First-principles data

1. GdYZn₂As₂O₂ in P4mm: r²SCAN shifted to the HSE06 gap n(0) 3.02, clamped-ion dielectric permittivity ε(∞) 9.10, 589 nm refractive index 3.41, birefringence in the long-wavelength limit 0.172, birefringence (λ = 589 nm) 0.336, direct optical absorption onset E_onset at 1 μm⁻¹ 2.33 eV